[B3LYP-D4/C-PCM] the transition state in the aqueous cleavage of the Si-H bond of SiH(SiH3)2-H (a cluster model of silicon) by HF with H3O⁺, 3 further explicit waters, etchant at 1 mol/L, its parts already together, direct path with no adduct; at this point: Si-F forms, Si-H breaks and 3 H transfers: Si-H bond distance (bond to the leaving group) = 1.723 Å, imaginary frequency (absolute value) = 866 cm^-1, Si···F distance for the bond being formed = 1.812 Å, ∠(incoming group···central atom–leaving group) = 179 deg
[ωB97X-D3(BJ)] activated complex in the gas-phase addition reaction between MoO2Cl2 and SiH4 that gives MoH(O)(SiH3O)Cl2, reaction path with 2S+1 = 1: length of the breaking Si–H bond = 1.71 Å, Si-H Mayer bond order (breaking bond) = 0.40, incipient Mo–H bond distance = 1.80 Å, Mayer bond order between the bond-forming Mo and H atoms = 0.52, incipient Si–O bond distance = 1.93 Å, Mayer bond order between the bond-forming Si and O atoms = 0.57